{"formula": "In8Bi7Sb", "sg": "F-43m", "xc": "r²SCAN+rVV10", "cell volume per atom [Å³/atom]": 37}